At the DFT (PBEsol) level, a film with its surfaces parallel to the (11-20) planes of K2CuCoH6 (~11 Å thick, indexed on the ordered crystal's axes, outermost H replaced by Cl) shows an ionization energy of 5.2 eV.

At the DFT (PBEsol) level, a (11-20)-oriented trigonal GaAlPAs surface (P3m1) (film thickness 5.9 Å) shows an electron affinity χ of 4.7 eV.

According to DFT (PBEsol), a neutral Hf vacancy in K2PbHfSe4 (P2/m) (32-atom cell, from the pure elements) has an E_f of 6.2 eV.

At the HSE06 hybrid DFT level, a (100)-oriented monoclinic MgCdZn4O6 surface (C2/m) (film thickness 19.5 Å) (remark: doubtful: the run may have ended in a false, metastable or unconverged electronic or spin state) shows an ionization energy of 6.2 eV.